Computed values

Ni2MnIrO8 in Cmmm / r2SCAN+U / per-atom electron population of the occupied Ni(3d) states: 8.1 / band center ε_3d − E_F of occupied Ni states: -3.23 eV / per-atom electron population of the occupied Mn(3d) states: 4.7 / band center ε_3d − E_F of occupied Mn states: -4.45 eV / per-atom electron population of the occupied Ir(5d) states: 6.1 / band center ε_5d − E_F of occupied Ir states: -5.20 eV
BaAlF5 in P2_1/c / r2SCAN / per-atom electron population of the occupied Ba(5p) states: 5.9 / barycentre of the filled part of the Ba 5p band referenced to the valence band edge E_v: -8.43 eV / per-atom electron population of the occupied Al(3p) states: 0.5 / barycentre of the filled part of the Al 3p band referenced to the valence band edge E_v: -3.24 eV / per-atom electron population of the occupied F(2p) states: 5.7 / barycentre of the filled part of the F 2p band referenced to the valence band edge E_v: -1.66 eV
Cu2ScSb2O4Se2 in I4/mmm / r2SCAN+rVV10 / per-atom electron population of the occupied Cu(3d) states: 9.7 / band center ε_3d − E_F of occupied Cu states: -2.71 eV / per-atom electron population of the occupied Sc(3d) states: 1.1 / band center ε_3d − E_F of occupied Sc states: -5.16 eV / per-atom electron population of the occupied Sb(5s) states: 1.6 / band center ε_5s − E_F of occupied Sb states: -7.89 eV
Pt2RhGa in Fmmm / r2SCAN / per-atom electron population of the occupied Pt(5d) states: 8.9 / band center ε_5d − E_F of occupied Pt states: -3.41 eV / per-atom electron population of the occupied Rh(4d) states: 8.3 / band center ε_4d − E_F of occupied Rh states: -2.45 eV / per-atom electron population of the occupied Ga(4s) states: 1.2 / band center ε_4s − E_F of occupied Ga states: -7.24 eV
ScFeRh2 in P4/mmm / r2SCAN / per-atom electron population of the occupied Sc(3d) states: 1.9 / band center ε_3d − E_F of occupied Sc states: -3.02 eV / per-atom electron population of the occupied Fe(3d) states: 6.3 / band center ε_3d − E_F of occupied Fe states: -4.03 eV / per-atom electron population of the occupied Rh(4d) states: 8.4 / band center ε_4d − E_F of occupied Rh states: -2.88 eV
Ba5Au3 in P63/mcm / r2SCAN / per-atom electron population of the occupied Ba(5p) states: 6.0 / band center ε_5p − E_F of occupied Ba states: -14.55 eV / per-atom electron population of the occupied Au(5d) states: 9.8 / band center ε_5d − E_F of occupied Au states: -4.64 eV
Ba8Sb5H in I-4 / r2SCAN+rVV10 / per-atom electron population of the occupied H(1s) states: 1.6 / barycentre of the filled part of the H 1s band referenced to the valence band edge E_v: -2.52 eV
HfRuGe2 in Pbam / r2SCAN / per-atom electron population of the occupied Ge(4p) states: 2.7 / band center ε_4p − E_F of occupied Ge states: -4.07 eV
K3VO3S in P2_1/m / r2SCAN / per-atom electron population of the occupied K(3p) states: 6.0 / barycentre of the filled part of the K 3p band referenced to the valence band edge E_v: -12.33 eV / per-atom electron population of the occupied V(3d) states: 3.1 / barycentre of the filled part of the V 3d band referenced to the valence band edge E_v: -3.02 eV / per-atom electron population of the occupied O(2p) states: 4.9 / barycentre of the filled part of the O 2p band referenced to the valence band edge E_v: -2.23 eV
Mg4In5Ga in P4/mmm / r2SCAN / per-atom electron population of the occupied Ga(4p) states: 1.7 / band center ε_4p − E_F of occupied Ga states: -4.02 eV
AgCoTe4 in C2/m / r2SCAN+rVV10 / per-atom electron population of the occupied Ag(4d) states: 9.8 / band center ε_4d − E_F of occupied Ag states: -4.99 eV / per-atom electron population of the occupied Co(3d) states: 8.0 / band center ε_3d − E_F of occupied Co states: -1.83 eV / per-atom electron population of the occupied Te(5s) states: 1.9 / band center ε_5s − E_F of occupied Te states: -11.68 eV
C16H12N2NiO5 in P-1 / r2SCAN+rVV10 / per-atom electron population of the occupied C(2p) states: 2.6 / barycentre of the filled part of the C 2p band referenced to the valence band edge E_v: -5.47 eV / per-atom electron population of the occupied O(2p) states: 4.8 / barycentre of the filled part of the O 2p band referenced to the valence band edge E_v: -3.96 eV